{"compound": "hexagonal AlCOY", "space_group": "P6₃mc", "method": "derived from r2SCAN and from AFQMC on cohesion (with the RPA's size correction)", "E_coh/V (AFQMC) [eV/Å³]": 0.481}
{"compound": "Ca2TiSiO6", "space_group": "Fm-3m", "method": "derived from r2SCAN and from AFQMC on cohesion (with the RPA's size correction)", "E_coh/V (AFQMC) [eV/Å³]": 0.614}
{"compound": "tetragonal LiO₂Y", "space_group": "P4/nmm", "method": "derived from r2SCAN and from AFQMC on cohesion (with the RPA's size correction)", "E_coh/V (AFQMC) [eV/Å³]": 0.479}
{"compound": "monoclinic Mg₂N₃Nb", "space_group": "C2/c", "method": "derived from r2SCAN and from AFQMC on cohesion (with the RPA's size correction)", "E_coh/V (AFQMC) [eV/Å³]": 0.436}
{"compound": "rhombohedral cadmium cyanamide", "space_group": "R-3m", "method": "derived from r2SCAN and from AFQMC on cohesion (with the RPA's size correction)", "E_coh/V (AFQMC) [eV/Å³]": 0.342}
{"compound": "alpha-LiFeO2-type lithium indium oxide", "method": "derived from r2SCAN and from AFQMC on cohesion (with the RPA's size correction)", "E_coh/V (AFQMC) [eV/Å³]": 0.406}
{"compound": "MgGeAs2", "space_group": "I-42d", "method": "derived from r2SCAN and from AFQMC on cohesion (with the RPA's size correction)", "E_coh/V (AFQMC) [eV/Å³]": 0.131}
{"compound": "CaGeN2", "space_group": "I-42d", "method": "derived from r2SCAN and from AFQMC on cohesion (with the RPA's size correction)", "E_coh/V (AFQMC) [eV/Å³]": 0.355}
{"compound": "ilmenite-type ZnGeO3", "space_group": "R-3", "method": "derived from r2SCAN and from AFQMC on cohesion (with the RPA's size correction)", "E_coh/V (AFQMC) [eV/Å³]": 0.461}